Simulation summary

Ni(111) (clean surface), ordered monolayer of the phosphonic acid C12H24F3O3P (R-PO(OH)2 → RPO3H* + ½ H2, R = 12,12,12-trifluorododecyl), 3.21 molecules per nm², 1 per cell
functional: optB88-vdW on rev-vdW-DF2 geometries
remark: not checked against measurements; uncertain by about 0.2 μB
adsorption-induced change in the spin magnetic moment of the ferromagnetic slab: 0.1 μB per molecule

hexagonal tungsten carbide (P-6m2), Bi diffusion via vacancies, on C's site, paired with a vacancy of C, rich limits set by the pure elements or spontaneous vacancies, ignoring other compounds
functional: PBEsol on r2SCAN geometries
remark: the same calculation in r2SCAN missed its lab check; diffusion in real samples may be far faster
W-rich activation energy for diffusion via equilibrium vacancies: 5.96 eV
C-rich activation energy for diffusion via equilibrium vacancies: 6.45 eV

N2 on CH2CHCH2-precovered Mo(110) (2.7 CH2CHCH2/nm²), 1.12 nm² cell
functional: rev-vdW-DF2
nearest-neighbour N_ads–Mo_surf distance: 2.06 angstrom
N–N bond length in the adsorbate: 1.33 angstrom

wurtzite AlN (P63mc), Mg on Al's site next to interstitial H, net spin 1 μB at charge -1 and 0 μB at charge -2
functional: DFT-r2SCAN
remark: one charge is never the lowest (negative U); the pair isn't bound at some charges; such values missed their lab check
free-to-bound emission linewidth at 0 K (electron capture in charge state -1): 0.79 eV
PL band width W(0 K) for hole capture by the -2 state: 0.60 eV

cubic germanium (Fd-3m), Ag substituting for Ge at the 30° Shockley partial, Burgers vector 1/6⟨112⟩, line along ⟨110⟩, glide plane (111), core structure: glide set, with its core atoms paired along the line, one defect per 16.1 Å of line
functional: DFT-r2SCAN
nearest-neighbour distance of Ag in the bulk, charge state -1: 2.46 angstrom
Löwdin atomic charge on Ag in the bulk (q = -1): 0.73 e

zincblende gallium arsenide, Be_Ga-O_As pair, charge 0, C3v symmetry, local vibrational mode: the 2nd highest of 3, 2-fold degenerate
functional: DFT-r2SCAN
Δω_harm (¹⁶O → ¹⁸O at the defect O): -21.2 cm-1

RhAl (Pm-3m), randomly placed Cl atoms on Rh sites, 11.8 per 100 lattice sites, or 24% of the Rh sites
functional: DFT-PBEsol
remark: the lattice partly rebuilt itself on relaxing; a cell changed shape, which a film might not allow; not fully relaxed
typical Cl–Cl nearest-neighbor distance: 2.89 angstrom
typical separation of Cl from its nearest Rh neighbour: 2.53 angstrom
typical separation of Cl from its nearest Al neighbour: 2.32 angstrom
typical Rh–Rh nearest-neighbor distance: 2.92 angstrom
typical separation of Rh from its nearest Al neighbour: 2.48 angstrom
typical Al–Al nearest-neighbor distance: 2.83 angstrom

gaseous RhBr2, name: rhodium dibromide
functional: binary-encounter-Bethe (BEB) theory on Hartree-Fock orbitals with an ωB97M-V threshold
remark: not checked against measurements
total ionisation cross section σ_ion for 10 eV electrons: 0.00589 Å²

GaSe-type Ga2SSe homobilayer with Se-terminated inner faces and S-terminated outer faces in AbbA BccB stacking, Ga pairs in the middle of each layer, sites lettered from the bottom, anions in capitals
functional: HSE06 on r2SCAN+rVV10 geometries
remark: not checked against measurements
valence band edge vs. the vacuum level above the top surface (at 0.17 of the way along Γ→K): -6.345 eV
fraction of the VBM probability density in layer 1 from the bottom: 49 %
fraction of the VBM probability density in layer 2 from the bottom: 51 %
M-valley conduction band edge E_c relative to the vacuum level on the upper side: -3.671 eV
layer 1 character of the conduction-band minimum (bottom layer = 1): 55 %
layer 2 character of the conduction-band minimum (bottom layer = 1): 45 %

adsorbate-free Ge(001)-(2×1), reaction SiH2Cl2(g) → SiHCl2* + H* (dissociative adsorption; SiHCl2 goes to the Ge atom and H to the Ga atom) at the two atoms of one dimer (bare Ge and bare Ga), 2.56 nm² cell
functional: rev-vdW-DF2//r2SCAN+rVV10
remark: not checked against measurements
E_ads before reaction (negative = bound): -0.48 eV
E(product) − E(separated reactants): -0.88 eV

orthorhombic ordered Mg0.5Zn0.5O (Pmc2_1), point defect Ru_Mg, an ordered alloy, in the growth that favours it most, with chemical potentials relative to the elements of 0 eV for Ru and -4.15 eV for Mg
functional: r2SCAN with HSE06 band edges
remark: the host itself is unstable; the chemical potentials are unsure; the defect may not keep this charge in a larger cell; an unsure finite-size correction; not checked against measurements
charge-state +4 formation energy (E_F at the VB maximum): -1.93 eV

a-InGaO (In:Ga = 1:2), 13 O atoms (those within 4 Å of the defect) at interstitial H (charge -1; as H on metal; nearest metals Ga at 1.7 Å, In at 1.9 Å, Ga at 3.0 Å, Ga at 3.3 Å and In at 3.3 Å)
functional: DFT-r2SCAN
remark: not checked against measurements; a learned potential made the glass; usually not the lowest form at this charge; without the cell's charged background, about 0.2 eV higher per unit of positive charge
initial-state ⟨E_B(defect) − E_B(no defect)⟩ for the O 1s level of the same atoms: -0.20 eV

the first intermediate in the aqueous cleavage of the Si-O bond of Si(NH2)3-OSiH3 (a cluster model of silicon oxynitride) by HF with H3PO4, 3 further explicit waters, etchant at 1 mol/L, its parts already together, associative path; at this point: adduct
functional: B3LYP-D4/C-PCM
Si-O bond distance (bond to the leaving group): 1.654 angstrom
length of the new Si-F bond: 1.735 angstrom
entering group–reaction centre–leaving group bond angle: 93 degrees

V2N (P-31m), Zr migration by the vacancy mechanism, on V's site, paired with a vacancy of V
functional: RPBE on r2SCAN geometries
remark: not checked against measurements
E_b(solute–vacancy), with E_b > 0 for attraction: 0.27 eV

reaction acac* → CH3C(O)CHC(CH2)O* + H* on Al/Cu-terminated η2-CuAl(001) (axes b < c < a), acac: acetylacetonate
functional: harmonic transition-state theory on r2SCAN+rVV10//rev-vdW-DF2
remark: the same calculation in rev-vdW-DF2 missed its lab check on barriers
log10 of the forward rate constant in s⁻¹ at 200 °C: 3.2
log10 of the forward rate constant in s⁻¹ at 300 °C: 4.6
log10 of the forward rate constant in s⁻¹ at 400 °C: 5.6
log10(k_rev/s⁻¹) at 300 °C, per site at unit coverages: 1.8

monoclinic ordered Sc0.125Al0.875N (Cm), point defect Pd_i, an ordered alloy
functional: DFT-r2SCAN
palladium Bader net charge at a total defect charge of +4: 0.76 e
palladium Bader net charge at a total defect charge of +3: 0.51 e
palladium Bader net charge at a total defect charge of +2: 0.26 e
palladium Bader net charge at a total defect charge of +1: -0.10 e
palladium Bader net charge at a total defect charge of 0: -0.54 e
palladium Bader net charge at a total defect charge of -1: -1.01 e

a Si vacancy near the interface of SiO2 on Si(111), 4.0 Å into the Si from interface 1, at a site bonded to 4 Si
functional: HISS
remark: one site in one model; a nearby site is lower; a lower state of another sort isn't counted; the same calculation in HSE06 missed its lab check
effective electron correlation energy, U_eff, of the defect in charge state +1: 0.33 eV
effective electron correlation energy, U_eff, of the defect in charge state 0: 0.92 eV
effective electron correlation energy, U_eff, of the defect in charge state -1: 0.46 eV

hydroxylated α-Al2O3(0001) (15.3 bridging OH/nm²), Cl atom (in ClTi; bonded to Ti) of the adsorbed product of the step O-H* + (O)2TiCl2* → (O)3TiCl* + HCl (earlier: TiCl4 binds at O-H and loses Cl as HCl, then the grafted group loses Cl as HCl to another O-H), coverage 0.73 per nm²
functional: r2SCAN ΔSCF on r2SCAN+rVV10 geometries
remark: its lab check passed, but had no case like this; the product may have lower forms
Cl 2p3/2 core ionization energy (relative to the vacuum level of the surface with no adsorbate, calibrated using one experimental peak): 202.94 eV

fluorinated ZnO(0001) (wurtzite) with a bridging-F coverage of 5.6 nm⁻², etch step *ZnF2 + *O + HF(g) + HF(g) → *ZnF2-F + *O-H + HF(g), where F is shared with Zn and Zn (HF splitting its H-F bond over ZnF2 and O, with a second HF as the proton's relay), 1.08 nm² cell
functional: r2SCAN+rVV10
remark: not checked against measurements; the polar slab has an unscreened field
total adsorption energy of the two co-adsorbed reactants (negative for exothermic adsorption): -1.98 eV
energy of reaction for the most favourable site examined, with reactants and products at infinite separation: -1.02 eV

an adlayer of MeCp on Al-terminated D023-ZrAl3(110), 1.47 nm² cell
functional: r2SCAN+rVV10//rev-vdW-DF2
remark: not checked against measurements
average formation energy per adsorbate with respect to CH4 and H2 gases, 0.7 adsorbates/nm²: 6.08 eV
average formation energy per adsorbate with respect to CH4 and H2 gases, 1.4 adsorbates/nm²: 6.10 eV
average formation energy per adsorbate with respect to CH4 and H2 gases, 2.0 adsorbates/nm²: 6.11 eV
average formation energy per adsorbate with respect to CH4 and H2 gases, 2.7 adsorbates/nm²: 6.25 eV
average formation energy per adsorbate with respect to CH4 and H2 gases, 4.1 adsorbates/nm²: 6.61 eV
average formation energy per adsorbate with respect to CH4 and H2 gases, 4.8 adsorbates/nm²: 7.01 eV

amorphous indium gallium zinc oxide with an atomic ratio of In:Ga:Zn = 1:3:6, O atom (neighbours Ga at 1.84 Å (which has 4 O), Zn at 1.91 Å (4 O), Zn at 2.07 Å (4 O); 2.6 Å from the defect) at interstitial H (charge -1; as H on metal; nearest metals Zn at 1.6 Å, Zn at 1.8 Å, Ga at 2.5 Å, Zn at 3.1 Å and Zn at 3.3 Å)
functional: HSE06 on r2SCAN geometries
remark: such values missed their lab check; a learned potential made the glass; usually not the lowest form at this charge
¹⁷O quadrupolar coupling constant C_Q: 4.75 MHz
asymmetry η_Q of the quadrupole coupling tensor: 0.11

Ge-for-Ga substitution at a Ga dangling bond with three N back-bonds near the interface of SiO2 on polar GaN surfaces, 0.6 Å into the GaN from interface 1, the Ga face, (0001), of GaN against SiO2
functional: DFT-HSE06
remark: one site in one model; shallow levels aren't counted; the defect moves or rebonds away from this site
equilibrium charge state with E_F = E_VBM of GaN: 2 e
q (E_F at GaN CBM): 0.00 e

Ge-Ge bond cleavage by F⁻ in the germanium cluster model Ge(OH)F2-GeH3 in water, 3 further explicit waters, etchant at 1 mol/L, associative path
functional: r2SCAN-D4/SMD//B3LYP-D4
remark: this method missed its lab check
ΔG_PC relative to isolated reactants (T = 25 °C): -12.9 kJ mol⁻¹

α-cristobalite SiO2(101) with 4.9 single silanols per nm², Co atom (in CoHO2; bonded to O, and to 2 O of the surface) of the adsorbed product of the step O-Co(C5H5)* + H2O2 → O-Co(OOH)* + CpH (earlier: CoCp2 binds at O-H and loses Cp as CpH), coverage 0.61 per nm²
functional: PBEsol ΔSCF on r2SCAN+rVV10 geometries
remark: its lab check passed, but had no case like this; its calibration, in a metal, may not carry over; the product may have lower forms; less sure, as electrons probably drifted into a level that the hole pulls down; about the mean of a spin-split line; functionals disagree widely; less sure for a transition metal in a compound
Co 2p3/2 core ionization energy (relative to the vacuum level of the surface with no adsorbate, calibrated using one experimental peak): 786.29 eV